Calculated properties

formula  case  functional  remark  result
β-Si₃N₄(0001) with 6.0 NH₂/nm² and 6.0 NH/nm²  band of the bend of NH bonded to two Si (mixed with the wag of NH2 bonded to Si; torsion of NH2 bonded to Si; the lower in wavenumber of 2 such; one mode per cell) at the reacting site after the step Mo(CO)6 → Mo(CO)5* + CO, supercell cross-section 1.5 nm²  rev-vdW-DF2  not checked against measurements; the product may have lower forms; less sure, as it couples to atoms that were held  out-of-plane IR intensity per cell 4.4 km/mol
OH-terminated α-Al₂O₃(0001) with 15.3 bridging OH nm⁻²  band of the bend of OH bonded to two Al (mixed with the Si-O stretch of O bonded to two Al and Si; the 2nd highest in wavenumber of 3 such; one mode per cell) at the reacting site before the step O-SiMe3* + Al2Me6 → O-Al2Me5* + SiMe4 (earlier: SiMe3(NMe2) binds at O-H and loses NMe2 as HNMe2), supercell cross-section 1.4 nm²  DFT-PBEsol  not checked against measurements; rough, from few k-points  IR intensity per cell summed over both in-plane directions 310 km/mol
H-saturated Si(100)-2×1 (two H per dimer, one on each Si)  band of the rock of CH3 bonded to Si (mixed with the antisymmetric Si-C stretch of CH3 bonded to Si; the 2nd highest in wavenumber of 3 such; 2 modes per cell) at the reacting site after the step Si-H* + SiMe3Cl → Si-SiMe3* + HCl, supercell cross-section 1.2 nm²  rev-vdW-DF2  not checked against measurements; the product may have lower forms  out-of-plane IR intensity per cell 0.3 km/mol
α-cristobalite SiO2(101) with 4.9 single silanols per nm²  band of the antisymmetric deformation of CH3 bonded to In (4 modes per cell) at the reacting site after the step Hf-O-H* + InMe3 → Hf-O-InMe2* + CH4 (earlier: HfCl4 binds at O-H and loses Cl as HCl, then H2O replaces the grafted group's Cl with OH, releasing HCl (three times)), 1.6 nm² cell  DFT-PBEsol  not checked against measurements; noisy force constants; the product may have lower forms; rough, from few k-points  IR intensity per cell summed over both in-plane directions 3.9 km/mol
Si₀.₅Ge₀.₅(100) with every dimer's Si capped by OH and its Ge by H, the OH groups on alternate sides of the row  band of the O-H stretch of OH bonded to Si (3 modes per cell) at the reacting site before the step O-H* + MoO2Cl2 → O-MoO2Cl* + HCl, supercell cross-section 1.2 nm²  rev-vdW-DF2  not checked against measurements; one random arrangement of the alloy  out-of-plane IR intensity per cell 38 km/mol
amorphous InGaZnO₄ surface carrying 6.9 × 10¹⁴ OH/cm²  band of the symmetric Si-Cl stretch of Cl bonded to Si (mixed with the Si-Si stretch of Si bonded to three Cl and Si; the highest in wavenumber of 3 such; one mode per cell) at the reacting site before the step O-Si(SiCl3)Cl2* + H2O → O-Si(SiCl3)Cl(OH)* + HCl (earlier: Si2Cl6 binds at O-H and loses Cl as HCl; SiCl3 = trichlorosilyl), supercell cross-section 1.2 nm²  rev-vdW-DF2  not checked against measurements; one small patch, and a learned potential made the glass  out-of-plane IR intensity per cell 3.7 km/mol
clean germanium (100) surface with p(2×2) dimer buckling  band of the antisymmetric C-H stretch of CH3 bonded to N (the lower in wavenumber of 2 such; 2 modes per cell) at the reacting site after the step Hf(NMe2)4 → Hf(NMe2)3* + NMe2*, supercell cross-section 1.3 nm²  DFT-PBEsol  not checked against measurements; another conformer than in r2SCAN+rVV10; the product may have lower forms  out-of-plane IR intensity per cell 22 km/mol
aminated monoclinic HfO₂(001) with 3.8 bridging NH₂ and 3.8 bridging OH per nm²  band of the bend of OH bonded to three Hf (mixed with the twist of NH2 bonded to two Hf; the lower in wavenumber of 2 such; one mode per cell) at the reacting site after the step N-H* + HfCl4 → N-HfCl3* + HCl, supercell cross-section 1.1 nm²  DFT-PBEsol  not checked against measurements; the product may have lower forms; rough, from few k-points  IR intensity per cell summed over both in-plane directions 20 km/mol
bare Ru(0001)  band of the symmetric Ru-C stretch of CH bonded to two C and Ru (2 modes per cell) at the reacting site after the step RuCp2 → Ru(C5H5)* + C5H5*, 1.0 nm² cell  rev-vdW-DF2  not checked against measurements; the product may have lower forms  out-of-plane IR intensity per cell 0.0 km/mol
hydroxylated monoclinic ZrO2(-111), with 4.5 bridging OH per nm²  band of the O-H stretch of OH bonded to Hf and two Zr (one mode per cell) at the reacting site after the step O-HfCl3* + H2O → O-HfCl2(OH)* + HCl (earlier: HfCl4 binds at O-H and loses Cl as HCl), 1.3 nm² cell  r²SCAN+rVV10  not checked against measurements; the product may have lower forms  out-of-plane IR intensity per cell 9.0 km/mol
(101̄0) face of AlN whose topmost Al atoms each carry one NH₂ and whose topmost N atoms each carry one H  band of the symmetric N-H stretch of weakly hydrogen-bonded NH2 bonded to Al (6 modes per cell), supercell cross-section 0.9 nm²  r²SCAN+rVV10  not checked against measurements  out-of-plane IR intensity per cell 1.5 km/mol
bare GaAs(110)  band of the rock of CH3 bonded to N (the lower in wavenumber of 2 such; 3 modes per cell) at the reacting site after the step SiMe3(NMe2) → SiMe3* + NMe2*, 1.4 nm² cell  rev-vdW-DF2  not checked against measurements; the product may have lower forms  out-of-plane IR intensity per cell 1.3 km/mol
bare tungsten (110) substrate  band of the rock of CH3 bonded to Si and W (the lower in wavenumber of 2 such; 3 modes per cell) at the reacting site after the step SiMe3(NMe2) → SiMe3* + NMe2*, supercell cross-section 1.1 nm²  DFT-PBEsol  not checked against measurements; the product may have lower forms  out-of-plane IR intensity per cell 0.4 km/mol
hydroxylated bixbyite In2O3(111), with 3.4 bridging OH per nm²  band of the rock of CH3 bonded to Si (mixed with the antisymmetric Si-C stretch of CH3 bonded to Si; the 3rd highest in wavenumber of 3 such; 2 modes per cell) at the reacting site after the step O-H* + SiMe3(NMe2) → O-SiMe3* + HNMe2, 1.8 nm² cell  r²SCAN+rVV10  not checked against measurements; noisy force constants; the product may have lower forms  out-of-plane IR intensity per cell 0.4 km/mol
bare iridium (111) substrate  band of the C-H stretch of CH bonded to two C and Ir (the lower in wavenumber of 2 such; one mode per cell) at the reacting site after the step RuCp2 → Ru(C5H5)* + C5H5*, supercell cross-section 1.0 nm²  DFT-PBEsol  not checked against measurements; the product may have lower forms  out-of-plane IR intensity per cell 0.5 km/mol
(101̄0) face of GaN whose topmost Ga atoms each carry one NH₂ and whose topmost N atoms each carry one H  band of the antisymmetric N-H stretch of weakly hydrogen-bonded NH2 bonded to Ga and Hf (one mode per cell) at the reacting site after the step N-H* + HfCl4 → N-HfCl3* + HCl, supercell cross-section 1.0 nm²  rev-vdW-DF2  not checked against measurements; the product may have lower forms  out-of-plane IR intensity per cell 0.5 km/mol